DFT results

CC(O)CC(CF3)O(ads) → CC(O)CC(CF2)O(ads) + F(ads) on Al-terminated θ-phase CuAl2(001) by rev-vdW-DF2 (remark: this method missed its lab check; the surface itself rearranges) -> forward activation barrier from the adsorbed reactant 0.23 eV